Q: What does PBEsol ΔSCF on HSE06 geometries give for a Si atom (bonded to 1 O at 1.66 Å and 4 C at 1.87 to 2.01 Å; bonded to the added C; 0.3 Å into the 4H-SiC from the interface at the C face (000-1) of 4H-SiC) at interstitial C (charge -1; spin moment 1 μB; 2.2 Å into the 4H-SiC from the interface at the C face (000-1) of 4H-SiC) in a stack of 4H-SiC slab with SiO2-covered polar surfaces (remark: atoms' shifts narrowly missed their lab check; one small model of the interface; the mean of any spin-split line; the frozen core made Si's shifts 12% too large in test molecules)?
A: The Si 2p XPS peak shift toward higher binding energy relative to the mean line inside defect-free 4H-SiC is -0.27 eV.

Task: estimate the PBEsol ΔSCF on HSE06 geometries result for a Si atom (bonded to 4 O at 1.60 to 1.65 Å; 5.8 Å into the amorphous SiO2 from the interface) in a stack of SiO2/Si(001) structure after nitridation (remark: atoms' shifts narrowly missed their lab check; one small model of the interface; the frozen core made Si's shifts 12% too large in test molecules; includes this model's interface dipole).
Answer: ΔEB(Si 2p) referenced to the average line position inside the silicon 3.96 eV, ΔEB(Si 2p, initial state) relative to the Si interior mean 1.65 eV and electronic relaxation contribution to the Si 2p BE shift from the average over interior atoms of the silicon layer 2.31 eV

Task: estimate the r2SCAN ΔSCF result for In on Si's site next to Pt on Si's site in diamond cubic Si (Fd-3m) (charge -1, atom: Si with 3 Si at 2.31 to 2.35 Å and 1 Pt at 2.32 Å, 2.3 Å from the defect) (remark: such values missed their lab check; one k-point can split like atoms by about 0.3 eV; the frozen core may make Si's shifts 10 to 20% too large).
Answer: Si 2p core-level shift relative to the perfect crystal -0.93 eV, initial-state contribution to the Si 2p core-level shift relative to the perfect crystal -0.89 eV and core-hole screening component of the silicon 2p XPS chemical shift vs. the defect-free crystal -0.04 eV

Task: estimate the PBEsol ΔSCF on HSE06 geometries result for a Si atom (bonded to 3 Si at 2.35 to 2.42 Å; 0.0 Å from the defect's centre; 0.4 Å into the Si from the Si/SiO2 interface at the channel's lower face) at a Si dangling bond (backed by three Si) (charge -1; 0.4 Å into the Si from the Si/SiO2 interface at the channel's lower face) in a stack of lanthanum-doped HfO2/SiO2 on (001) silicon (remark: atoms' shifts narrowly missed their lab check; one small model of the interface; the frozen core made Si's shifts 12% too large in test molecules).
Answer: Si 2p core-level shift relative to the same atom in the defect-free structure -1.19 eV, initial-state term of ΔEB(Si 2p) relative to the same atom in the defect-free model -0.87 eV and final-state (screening) contribution to the Si 2p binding energy shift relative to the same atom in the defect-free structure -0.32 eV

Task: estimate the PBEsol ΔSCF on r2SCAN geometries result for oxygen at the carbon position next to a silicon-site vacancy in 4H-SiC (4H polytype, charge -2, on the Si site with 4 C at 1.88 to 1.89 Å and the C site with 4 Si at 1.88 to 1.90 Å, atom: Si with 1 O at 1.83 Å and 3 C at 1.85 to 1.87 Å, 1.8 Å from the defect) (remark: such values missed their lab check; the frozen core may make Si's shifts 10 to 20% too large).
Answer: Si 2p core-level shift relative to the same site in the perfect crystal 0.42 eV and Si 2p core-level binding energy shift relative to the average over Si sites in the perfect crystal 0.40 eV